Ni-site Li in amorphous Ni60Nb40, mean across local environments, one per site / DFT-r2SCAN (remark: a learned potential made the glass) / Bader partial charge of lithium: 0.81 e / Bader volume of Li: 2.8 Å^3 / m_Li: 0 Bohr magnetons / shortest Li–X distance (X = any atom): 2.27 Å
the reaction HCOOH* → COOH* + H* on Ir(111) precovered with 2.9 PF3 per nm², 1.03 nm² cell / RPBE//rev-vdW-DF2 / activation energy from the adsorbed reactant: 0.74 eV / reverse activation energy relative to the separately adsorbed products: 1.38 eV / transition-state destabilization relative to the clean surface, both energies referenced to the gas (positive = less stable): 0.01 eV
reaction Ti(CH3)2Cp2* → Ti(CH2)(CH3)Cp2* + H* on Si/Ti-terminated C54-TiSi2(131) (axes a < b < c) / harmonic transition-state theory on r2SCAN+rVV10//rev-vdW-DF2 (remark: the same calculation in rev-vdW-DF2 missed its lab check on barriers; the barrier may be too low, as DFT didn't follow the whole path) / log10 kf(200 °C) in s⁻¹: 4.9 / log10 kf(300 °C) in s⁻¹: 6.2 / log10 kf(400 °C) in s⁻¹: 7.1 / common logarithm of the reaction probability per molecule striking the surface from the gas at 300 °C: 0.0
rock salt Al0.75Sc0.25N with C on 2.08% of the anion sites and O on 2.08% of the anion sites, cell and ions relaxed to zero stress, single Al36Sc12CN46O SQS cell / HSE06 on r2SCAN+rVV10 geometries (remark: this method missed its lab check) / calculated energy band gap (counting any defect levels): 2.9 eV
wurtzite gallium nitride [P6_3mc, no. 186], P-Ca pair (P_N–Ca_Ga), total magnetic moment 0 μB for q = +3 and 1 μB for q = +2, metastable configuration at q = +2 / DD-r2SCAN (remark: it has rearranged away from the named sites; one charge is never the lowest (negative U); the same atoms are lower as another defect) / mass-weighted atomic displacement between the relaxed +3 and +2 charge states: 8.90 amu^½ Å / peak atomic displacement for the +3/+2 charge-state pair: 0.79 Å
near-interface Si_Hf in an a-HfO2/a-SiO2 stack, layer: amorphous HfO2, distance from interface 2: 0.3 Å, bonded atoms: 7 O / DFT-HSE06 (remark: one site in one model) / net spin magnetic moment in charge state 0: 0.00 Bohr magnetons / shortest interatomic distance from the Si atom to a bonded neighbour, O, charge state 0: 1.586 Å / atomic charge of Si in the intrinsic atomic orbital basis, charge state 0: 1.76 e
reaction Ru(C6H6)(chd)* → Ru(cyclo[CCHCHCHCHCH])(chd)* + H* on Al-terminated RuAl(100) precovered with 1.9 CH3CH(CH2)CH3 per nm², 1.61 nm² cell, chd: 1,3-cyclohexadiene / RPBE//rev-vdW-DF2 (remark: the barrier may be too low, as DFT didn't follow the whole path; any barrier to entering the layer is left out) / transition-state energy referenced to the vapor-phase reactant: 1.51 eV
cubic Y2O3 [Ia-3], F on O's site next to interstitial H, charge 0, C1 symmetry, atom: the defect's F, with 4 Y and 3 O as neighbours / DFT-r2SCAN / largest principal self-force constant with all other atoms frozen: 8.15 eV/Å² / on-site IFC (intermediate axis, other atoms fixed): 4.71 eV/Å² / on-site force constant along the softest direction (all other atoms fixed): 3.31 eV/Å²
encounter complex of Ti(CH3)Cl3 and (CH3)2NNH2 in the gas-phase protolysis yielding Ti(CH3N(CH3)NH)Cl3 and CH4, calculated as a singlet / PW6B95-D3(BJ)//ωB97X-D3(BJ) (remark: not checked against measurements) / 298 K enthalpy referenced to the isolated reactants: -65.2 kJ mol⁻¹
reaction Rh(MeCp)(chd)* + O* → Rh(MeCp)* + cyclo[CH(O)CHCH2CH2CHCH]* on Rh(100), chd: 1,3-cyclohexadiene / harmonic transition-state theory on RPBE//rev-vdW-DF2 (remark: an adsorbed state has a lower form, perhaps behind a barrier; the path may rise further; only an estimate, as no saddle converged) / log10 of the forward rate constant in s⁻¹ at 200 °C, per site at unit coverages: 1.4 / log10 of the forward rate constant in s⁻¹ at 300 °C, per site at unit coverages: 3.1 / log10 of the forward rate constant in s⁻¹ at 400 °C, per site at unit coverages: 4.4
amorphous InGaZnO4 bearing 6.9 OH groups per square nanometer, N atom (in C8H18N2W; bonded to C and W, and to Ga of the surface) of the adsorbed product of the step O-H* + O-W(NtBu)2(NMe2)* → (O)2W(NtBu)2* + HNMe2 (earlier: W(NtBu)2(NMe2)2 binds at O-H and loses NMe2 as HNMe2), coverage = 0.86/nm2 / PBEsol ΔSCF on r2SCAN+rVV10 geometries (remark: not checked against measurements; one small patch, and a learned potential made the glass; the surface is metastable, as it has a lower form; the product may have lower forms) / core-level N 1s binding-energy shift (relative to N bonded to C and W in gaseous W(NtBu)2(NMe2)2): 0.25 eV
zinc blende indium phosphide [F-43m, no. 216], vanadium replacing In, neutral defect with 2 unpaired electrons / PBEsol (partly with r2SCAN force constants) + T-matrix (remark: not checked against measurements; leaves out scattering by the defect's spin or reorientation) / frequency of the lowest phonon-scattering resonance, sharp or broad, determined from scattering phase shifts: 2.8 THz
aqueous-phase hydrolysis of the Si-O linkage by H3O⁺ in the Si(OH)2F-OSi(OH)3 cluster representing SiO2, with 1 more explicit water and 1 M etchant, adduct-forming associative path / ωB97M-V/SMD//B3LYP-D4 (remark: this method missed its lab check; with so few waters the separated reactants lie too high, so the etchant seems too reactive) / E_elec(RC) rel. to isolated reactants: -39.9 kJ mol⁻¹ / ΔE_elec of TS1 (Si-O formation) vs. separated reactants: -12.2 kJ mol⁻¹ / electronic energy of INT1 (adduct) relative to the isolated reactants: -14.0 kJ mol⁻¹ / electronic energy of TS2 (H transfer) relative to the separated reactants: 24.3 kJ mol⁻¹ / electronic energy change on forming the second intermediate (an adduct) from the isolated reactants: 18.9 kJ mol⁻¹ / ΔEel of the H-transfer transition state TS3 vs. separated reactants: 22.2 kJ mol⁻¹
rutile titanium dioxide [P4_2/mnm, no. 136], vanadium replacing Ti, charge 0, spin 1/2, about C2v symmetry, nucleus: O with 3 Ti at 1.91 to 2.02 Å, 4.62 Å from the atom with the most spin, mean of 4 alike / PBEsol on HSE06 geometries (remark: its structure isn't quite that of the measured centre) / ¹⁷O isotropic hyperfine coupling constant: -0.06 MHz / ¹⁷O anisotropic hfi parameter (A∥ − a)/2: -0.23 MHz / ¹⁷O quadrupole coupling constant: 0.98 MHz / atomic spin population (Voronoi partitioning): 0.001 electrons
hydroxylated MgO(111), with 13.1 bridging OH per nm², Ga atom (bonded to 3 C, and to O of the surface) of intact adsorbed GaMe3, coverage 1.09 per nm² / r2SCAN+rVV10 / minimum bond distance r_min(Ga–C): 1.99 Å / d_max(Ga–C): 2.00 Å / gallium–oxygen bond distance to the surface: 2.06 Å / height z (z = 0 at the top heavy atom of the adsorbate-free surface): 2.3 Å
isolated Au adatom on the bare GaAs(110) surface / r2SCAN+rVV10 / shortest adatom–As bond length at the global-minimum site: 2.51 Å / adatom height at the lowest-energy site, relative to the outermost atom of the clean surface: 0.71 Å / net Bader charge at the lowest-energy adsorption site: -0.29 e / absolute Hirshfeld spin moment of the adatom at its most stable site: 0.27 Bohr magnetons